First-principles data

K1 Rb2 Sc3 Te6 (#8) was studied in DFT-HSE06 (remark: doubtful: it includes the strain energy of another functional's geometry), where its energy of mixing from RbScTe2 and KScTe2 in the R3m structure equals 1.909 meV/atom.